## Sr3Ca5Ni (P3m1), no spin
DFT (r2SCAN) results
density: 2.24 g cm⁻³
crystal binding energy relative to isolated atoms: 2.27 eV atom⁻¹
total density of states (TDOS) at EF: 0.862 per eV per atom

## Be3H4F2 (C2)
hybrid DFT (HSE06) results
volume: 11.3 Å3/atom

## MgP2O4F4 (I-4, tetragonal)
r²SCAN+rVV10 results
volume: 17.8 Å3/atom

## CuZn2InS4 (P-4m2)
hybrid DFT (HSE06) results
calculated Eg: 0.69 eV

## LaSbTe (P4/nmm, tetragonal)
r²SCAN+rVV10 results
density: 6.92 g cm⁻³
ΔE vs. competing phases: 6 meV atom⁻¹
crystal binding energy relative to isolated atoms: 4.67 eV atom⁻¹
total density of states (TDOS) at EF: 0.227 per eV per atom

## RbNiWCl6 (P-6m2)
r²SCAN+U+rVV10 results
volume: 28.1 Å3/atom

## ZrO2 (Pbcn, orthorhombic)
DFT-PBE results
E_f: -3.39 eV atom⁻¹
lab value: ZrO2 (phase not stated): formation enthalpy -1100.6 kJ/mol (298 K)

## Sr2CoTaO6 (Fm-3m)
r²SCAN+U results
volume: 11.7 Å3/atom

## PtI3Cl (Cc, monoclinic)
r²SCAN+rVV10 results
E_f: -0.27 eV atom⁻¹

## CsGeCl3 (P212121)
r²SCAN+rVV10 results
crystal binding energy relative to isolated atoms: 3.33 eV atom⁻¹

## CuMnF4 (C2/m, monoclinic)
r²SCAN+U results
density: 4.67 g cm⁻³

## Zr3Pd2CuGa3 (P-62m, hexagonal)
DFT (r2SCAN) results
bulk modulus B0: 143 GPa